Computed values

DFT (r2SCAN) run on MgAu4CuAl2 (R-3m), neutral Mg vacancy, 32-atom cell, from the pure elements finished: formation energy E_f = 1.0 eV
hybrid DFT (HSE06) run on triclinic BiCdSb (P1, #1), neutral vacancy on the Cd sublattice (site 2 of 2), supercell size: 36 atoms, reference: pure elements (remark: doubtful: it includes the strain energy of another functional's geometry) finished: formation energy E_f = 0.3 eV
MACE-MPA-0 (machine-learned potential) run on tetragonal GaCoV2 (P4/mmm, #123), neutral Co-on-Ga antisite, supercell size: 32 atoms, reference: pure elements finished: formation energy E_f = 0.5 eV
DFT (r2SCAN) run on Zr5Ag (P4/mmm), neutral H interstitial, 24-atom cell, Ag-rich finished: formation energy E_f = -0.8 eV
DFT (PBEsol) run on tetragonal HgCu2I4 (P-42m, #111), neutral H interstitial, supercell size: 28 atoms, reference: pure elements finished: formation energy E_f = 1.1 eV
hybrid DFT (HSE06) run on hexagonal Al3CuZr3Ge2 (P-62m, #189), neutral vacancy on the Ge sublattice, supercell size: 27 atoms, reference: pure elements (remark: doubtful: it includes the strain energy of another functional's geometry) finished: formation energy E_f = 3.1 eV
PET-OMat-S (machine-learned potential) run on monoclinic SnNiCuAg (P21/m, #11), neutral vacancy on the Sn sublattice, supercell size: 32 atoms, reference: pure elements finished: formation energy E_f = 1.0 eV
DFT (LDA) run on rhombohedral AlCsC2O6 (R-3, #148), neutral interstitial Al, supercell size: 40 atoms, reference: pure elements (remark: doubtful: it includes the strain energy of another functional's geometry) finished: formation energy E_f = 2.9 eV
DFT (r2SCAN) run on tetragonal CuPdCs2Cl6 (I4/mmm, #139), neutral vacancy on the Cl sublattice (next to 1 Cu and 1 Pd), supercell size: 30 atoms, reference: pure elements finished: formation energy E_f = 1.5 eV
vdW-DF-cx run on monoclinic Hf3GeO8 (P2/m, #10), neutral Ge-on-Hf antisite (site 2 of 2), supercell size: 24 atoms, reference: pure elements (remark: doubtful: it includes the strain energy of another functional's geometry) finished: formation energy E_f = 6.3 eV
optB88-vdW run on monoclinic Bi3PS3 (P21/m, #11), neutral Bi-on-P antisite, supercell size: 28 atoms, reference: pure elements (remark: doubtful: it includes the strain energy of another functional's geometry) finished: formation energy E_f = 0.7 eV
hybrid DFT (HSE06) run on HfZr2N3 (P-6m2), neutral Zr vacancy (site 2 of 3), 48-atom cell, from the pure elements (remark: doubtful: it includes the strain energy of another functional's geometry) finished: formation energy E_f = 4.6 eV